Simulation summary

Task: estimate the r2SCAN meta-GGA result for Cu alloyed with Os (T = 600 K).
Answer: grain-boundary segregation free energy ΔG_seg -0.164 eV, segregation energy at the most favorable site -0.255 eV and ΔV per solute atom 3.76 Å3

Q: What does r2SCAN+rVV10 with HSE06 band edges give for the chalcopyrite-type CuPN2(110)/tetragonal AlInAs2(112) [zincblende (110)] heterojunction?
A: The barrier height for holes going from CuPN2 to AlInAs2 is -0.761 eV and the barrier height for electrons going from AlInAs2 to CuPN2 is 1.13 eV.

Task: estimate the r2SCAN with HSE06 band edges result for the GaAs(100)–NbSi2 interface (remark: this method failed a lab check: a barrier's change between two contacts on one III–V crystal; this method failed a lab check: a barrier's change between two nitrides or other such compounds on Si or Ge).
Answer: Ec − EF at the interface 0.526 eV and EF − Ev at the interface 0.700 eV

Task: estimate the r2SCAN+rVV10 with HSE06 band edges result for a face-centered cubic Pt(100) contact to stannite-type Ag2ZnSnS4(001) (remark: this method failed a lab check: a barrier's change between two metals on one substrate).
Answer: Ec − EF at the interface 0.0908 eV and EF − Ev at the interface 1.23 eV

Task: estimate the r2SCAN+rVV10 result for P-3m1 Ag2F(10-10) on R-3m CuGaO2(01-12) (remark: this method failed a lab check: work of separation).
Answer: W_sep 1.59 J m-2

Q: What does r2SCAN+rVV10 give for a hexagonal Zr(10-11)/face-centered cubic Au(110) stack, lattice match 3?
A: The W_sep is 4.02 J m-2, the closest atomic contact across the interface is 2.76 Å and the junction contact potential is -1.25 eV.

Task: estimate the r2SCAN+rVV10 result for Fm-3m InTe(111) on R-3m Bi2Te2Se(0001).
Answer: closest atomic contact across the interface 3.33 Å and interfacial dipole shift -0.244 eV

Task: estimate the r2SCAN+rVV10 with HSE06 band edges result for a cubic HfC(100) contact to rhombohedral BaSnF6(10-10) (remark: this method failed a lab check: a barrier's change between two metals on one substrate).
Answer: Ec − EF at the interface 0.668 eV and EF − Ev at the interface 7.08 eV

Q: What does r2SCAN+rVV10 give for a cubic RbI(110)/monoclinic Cu2SnS3(010) stack?
A: The W_sep is 0.497 J m-2, the closest atomic contact across the interface is 2.91 Å and the interfacial dipole shift is -1.41 eV.

Task: estimate the r2SCAN+rVV10 with HSE06 band edges result for Fm-3m TiC(100) on P21/c Ba3As14(001) (remark: this method failed a lab check: a barrier's change between two metals on one substrate).
Answer: Ec − EF at the interface 0.514 eV and EF − Ev at the interface 1.24 eV

Q: What does r2SCAN+rVV10 give for a cubic BaO(100)/tetragonal Zn3P2(001) stack?
A: The W_sep is 1.10 J m-2, the closest atomic contact across the interface is 1.93 Å and the interfacial dipole shift is -2.05 eV.

Task: estimate the r2SCAN+rVV10 result for R-3 CaPtF6(01-12) on P63mc InN(10-10).
Answer: W_sep 0.918 J m-2, closest atomic contact across the interface 2.21 Å and interfacial dipole shift 0.699 eV